Simulation summary

- AlAsP (12.5% P)/AlPSb (50% Sb), (001) orientation, at the in-plane lattice constant of GaAs: HSE06 with spin–orbit coupling conduction band lineup (AlP0.5Sb0.5 measured from AlAs0.875P0.125) -0.0478 eV, valence band lineup (AlAs0.875P0.125 measured from AlP0.5Sb0.5) -0.758 eV, computed energy gap of AlAs0.875P0.125 1.97 eV, computed energy gap of AlP0.5Sb0.5 1.17 eV
- Fddd BaAu2P4(001) on P-3m1 Pr2O2Se(0001): r2SCAN+rVV10 minimum distance across the interface d_min 1.67 Å
- C (0001) [P63/mmc] on Si (111) [Fd-3m]: r2SCAN+rVV10 minimum distance across the interface d_min 2.09 Å
- Mo2C (101) [Pbcn] on V (111) [Im-3m], fit 2: r2SCAN+rVV10 ideal work of separation (W_sep) 5.87 J/m^2, minimum distance across the interface d_min 1.94 Å, Φ(Mo2C) − Φ(V) 0.110 eV
- P63/mmc YCuO2(10-10) on R-3m NaYS2(0001): r2SCAN+rVV10 ideal work of separation (W_sep) 0.388 J/m^2, minimum distance across the interface d_min 2.20 Å, interfacial dipole shift 1.05 eV
- BaSe (100) [Fm-3m]/BaS (100) [Fm-3m] junction: r2SCAN+rVV10 with HSE06 band edges valence band lineup (BaSe measured from BaS) 0.777 eV, conduction band lineup (BaSe measured from BaS) 0.379 eV
- Al (111) [Fm-3m] on CdCl2 (0001) [R-3m]: r2SCAN+rVV10 minimum distance across the interface d_min 3.51 Å, interfacial dipole shift 0.0350 eV
- CsF (100) [Fm-3m] on MgO (100) [Fm-3m]: r2SCAN+rVV10 ideal work of separation (W_sep) 0.462 J/m^2, minimum distance across the interface d_min 2.23 Å, interfacial dipole shift -2.51 eV